When a C atom (bonded to 2 H, C and S) of intact adsorbed EtSH on Ir(111) surface with a 1/4 ML (2×2) oxygen overlayer in fcc hollow sites (adsorbed at a surface density of 0.98 × 10¹⁴ per cm²) is calculated with r2SCAN ΔSCF on r2SCAN+rVV10 geometries (remark: its lab check passed, but had no case like this), the binding energy E$_{b}$ of the carbon 1s level with respect to the Fermi energy after calibration to one experimental line is 284.80 eV.
We ran r2SCAN ΔSCF on r2SCAN+rVV10 geometries on a C atom (in C3H9Si; bonded to 3 H and Si; one of 3 alike) of the adsorbed product of the step O-H* + SiMe3(NMe2) → O-SiMe3* + HNMe2 on amorphous HfO2 with 6.7 OH per nm² (coverage 0.84 per nm²) (remark: its lab check passed, but had no case like this; one small patch, and a learned potential made the glass; the product may have lower forms) and found that its C 1s binding energy (referenced to the vacuum level of the adsorbate-free surface, calibrated to one measured line) is 288.52 eV.
We ran HSE06 ΔSCF on r2SCAN+rVV10 geometries on a C atom (in a molecule with no bond to the surface; bonded to 3 C) of intact adsorbed benzaldehyde on amorphous SiO2 with 4.1 Si-CH3 per nm² (coverage 0.69 per nm²) (remark: its lab check passed, but had no case like this; one small patch, and a learned potential made the glass; at best metastable, as a reacted form is lower) and found that its C 1s binding energy (referenced to the vacuum level of the adsorbate-free surface, calibrated to one measured line) is 289.75 eV.
We ran r2SCAN ΔSCF on r2SCAN+rVV10 geometries on bare TaC(100) (remark: its lab check passed, but had no case like this) and found that its C 1s core-level binding energy of interior atoms in the bulk, relative to E$_{F}$ and calibrated against one experimental line is 283.09 eV.